OH-terminated α-cristobalite SiO₂(101) with 4.9 OH nm⁻² as single silanols, reaction O-SiF3* + H2O → O-SiF2(OH)* + HF (co-reactant's ligand exchange; following O-H* + SiF4 → O-SiF3* + HF; the grafted Si is bonded to one O of the surface), simulation cell of area 1.63 nm² / RPBE//r2SCAN+rVV10 (remark: r2SCAN+rVV10 missed its lab check on barriers; a higher saddle may lie on the way) / transition-state energy above the adsorbed reactants: 1.16 eV / barrier height measured from the separated reactants: 0.76 eV / reverse activation energy relative to the adsorbed products: 0.80 eV / effective activation barrier E_eff (maximum height of any state above any preceding state, desorption included): 1.16 eV
Si(110) surface with each topmost Si atom bonded to one H atom, etch step (*Si)(*SiH)SiBr2 + HBr(g) → (*SiH)SiBr3 + *SiH (HBr breaking the Si-Si back bond; once the site has reacted with 1 HBr), in-plane cell area of 1.25 nm² / HSE06-D3(BJ)//r2SCAN+rVV10 (remark: r2SCAN+rVV10 missed its lab check on barriers; a lower path may exist) / intrinsic activation barrier (referenced to the adsorbed reactants): 1.93 eV / energy of the transition state with respect to the infinitely separated reactants: 1.62 eV / ΔE‡_rev: 3.60 eV